formula  space group  theory  net magnetic moment μ [μB/atom]
rhombohedral Ca$_3$IrO$_6$  R-3, No. 148  r²SCAN  0.00
hexagonal Ca$_2$LaCu$_6$  P6/mmm, No. 191  r²SCAN  0.00
hexagonal Ba$_3$SrTa$_2$O$_9$  P6$_3$/m, No. 176  r²SCAN  0.00
orthorhombic RbZnAuS$_2$  Cmme, No. 67  r²SCAN  0.00